Computed values

rock-salt MgSe [Fm-3m], (001) surface, 8.2 Å film
functional: DFT (r2SCAN)
surface energy σ: 0.4 J m-2

monoclinic aluminum orthoniobate [C2/m, No. 12], (100)-oriented surface, 5.8 Å thick
functional: revPBE
remark: doubtful: it includes the strain energy of another functional's geometry
surface energy σ: 0.5 J m-2

Cd3Se2Te [P3m1, No. 156], (11-20)-oriented surface, 6.6 Å thick
functional: DFT (PBE)
remark: doubtful: it includes the strain energy of another functional's geometry
surface energy σ: 0.3 J m-2

B2 caesium bromide, (110)-oriented surface, 9.0 Å thick
functional: PET-OMAD-S+D3(BJ) (machine-learned potential)
surface energy σ: 0.3 J m-2

ordered Hf0.5Zr0.5O2 [Pmmn, No. 59], (100)-oriented surface, 5.3 Å thick
functional: DFT (PBE)
remark: doubtful: it includes the strain energy of another functional's geometry
surface energy σ: 1.7 J m-2

InGa3AlP5 [R3m, No. 160], (11-20)-oriented surface, 7.8 Å thick
functional: PET-OMAD-S (machine-learned potential)
surface energy σ: 0.8 J m-2

Nb2AlC MAX phase [P63/mmc], (11-20) surface, 4.7 Å film
functional: DFT (PBE)
surface energy σ: 2.5 J m-2

W2MoSi6 [C2/m, No. 12], (001)-oriented surface, 13.4 Å thick
functional: MACE-MPA-0 (machine-learned potential)
surface energy σ: 2.6 J m-2

vanadium(III) nitride (VN) [P6_3mc, No. 186], (11-20)-oriented surface, 8.9 Å thick
functional: DFT (PBEsol)
surface energy σ: 1.8 J m-2

Nb2AsP [Pc], (010) surface, 9.6 Å film
functional: DFT (PBEsol)
remark: doubtful: it includes the strain energy of another functional's geometry
surface energy σ: 2.2 J m-2

HfZrN2 [P-6m2], (11-20) surface, 7.9 Å film
functional: DFT (PBE)
surface energy σ: 2.5 J m-2

Ga2AlP3 [Imm2], (010) surface, 11.7 Å film
functional: DFT (PBE)
surface energy σ: 0.7 J m-2

rock-salt tantalum(IV) carbide, (001)-oriented surface, 9.0 Å thick
functional: DFT-LDA
surface energy σ: 2.1 J m-2
experimental value: TaC (phase not stated): mean surface energy 1.29 J/m² (1373 K)

GeSi4C [Imm2, No. 44], (010)-oriented surface, 3.6 Å thick
functional: DFT-LDA
surface energy σ: 1.1 J m-2

ZnO [F-43m], (110) surface, 9.7 Å film
functional: DFT-LDA
remark: doubtful: it includes the strain energy of another functional's geometry
surface energy σ: 1.2 J m-2

Tl [P63/mmc], (11-20) surface, 10.3 Å film
functional: DFT (PBE)
remark: doubtful: it includes the strain energy of another functional's geometry
surface energy σ: 0.3 J m-2
experimental value: Tl (phase not stated): mean surface energy 0.562 J/m² (545 K, in vacuum or argon)

Pd2Al [Pnma, No. 62], (010)-oriented surface, 8.2 Å thick
functional: DFT (PBE)
surface energy σ: 1.6 J m-2

ordered Zr0.5Ti0.5Si [Pmn2_1, No. 31], (100)-oriented surface, 3.7 Å thick
functional: PET-OMAD-S (machine-learned potential)
surface energy σ: 2.1 J m-2

anatase titanium(IV) oxide [I4_1/amd, No. 141], (110)-oriented surface, 5.3 Å thick
functional: Buckingham (force field)
surface energy σ: 2.2 J m-2
experimental value: TiO2 (anatase, I41/amd): mean surface energy 0.74 J/m² (anhydrous surface)

MgIn2HfO6 [P-3m1], (11-20) surface, 5.2 Å film
functional: DFT (PBEsol)
surface energy σ: 1.0 J m-2

ordered Cd0.5Zn0.5S [R3m, No. 160], (11-20)-oriented surface, 8.0 Å thick
functional: PBE+D3(BJ)
remark: doubtful: it includes the strain energy of another functional's geometry
surface energy σ: 0.5 J m-2

rock-salt yttrium monoantimonide, (110)-oriented surface, 8.7 Å thick
functional: optB88-vdW
surface energy σ: 1.2 J m-2

vacancy-ordered double perovskite cesium chlorostannate, (111)-oriented surface, 6.0 Å thick
functional: DFT (r2SCAN)
surface energy σ: 0.1 J m-2

Th2Al [I4/mcm, No. 140], (101)-oriented surface, 11.2 Å thick
functional: DFT (r2SCAN)
surface energy σ: 1.3 J m-2

germanium(IV) selenide (GeSe2) [Pa-3, No. 205], (110)-oriented surface, 7.2 Å thick
functional: CHGNet 0.3.0 (machine-learned potential)
surface energy σ: 0.1 J m-2

cobalt metal (Co) [Fm-3m, No. 225], (110)-oriented surface, 6.2 Å thick
functional: DFT (r2SCAN)
remark: doubtful: it includes the strain energy of another functional's geometry
surface energy σ: 2.7 J m-2
experimental value: Co (Fm-3m): mean surface energy 2.282 J/m² (high temperature, near melting point)

AlBN2 [P3m1, No. 156], (11-20)-oriented surface, 8.6 Å thick
functional: DFT-LDA
remark: doubtful: it includes the strain energy of another functional's geometry
surface energy σ: 1.2 J m-2

HfPdBi [I4mm, No. 107], (110)-oriented surface, 9.6 Å thick
functional: DFT (PBEsol)
remark: doubtful: it includes the strain energy of another functional's geometry
surface energy σ: 1.2 J m-2

IrAl3 [R-3m, No. 166], (11-20)-oriented surface, 8.6 Å thick
functional: r2SCAN+rVV10
remark: doubtful: it includes the strain energy of another functional's geometry
surface energy σ: 1.8 J m-2

ilmenite-type MnNiO3 [R-3, No. 148], (0001)-oriented surface, 18.2 Å thick
functional: DFT (PBEsol)
remark: not the ground state; doubtful: it includes the strain energy of another functional's geometry
surface energy σ: 1.0 J m-2

LaRhGe3 [I4mm, No. 107], (100)-oriented surface, 8.8 Å thick
functional: DFT (r2SCAN)
surface energy σ: 1.0 J m-2

CoFe [P2/c], (001) surface, 5.7 Å film
functional: DFT (r2SCAN)
remark: doubtful: it includes the strain energy of another functional's geometry
surface energy σ: 2.7 J m-2